PBE predicts that a rhombohedral RuIrSi4(11-20) slab in R-3m, No. 166 (4.0-Å-thick slab) has a mean nearest-neighbour distance of 2.380 Å, a slab thickness between the outermost nuclei of 2.121 Å and a minimum interatomic distance of 2.367 Å.
PBE predicts that rhombohedral Li2Zn2PAs in R3m, No. 160 has a theoretical E_g of 0.9 eV.
PBEsol predicts that an orthorhombic KMnFeAs2(110) slab in Cmme, No. 67 (9.7-Å-thick slab) has a specific surface energy of 1.1 J/m².
HSE06@PBE predicts that the (110) surface of zinc-blende GaAs in F-43m (18.1 Å film) has an electron affinity (EA) of 3.8 eV. In experiments on the (110) surface of GaAs (F-43m), the electron affinity is 4.07 eV (single crystal, (110) face, photoelectric threshold minus gap).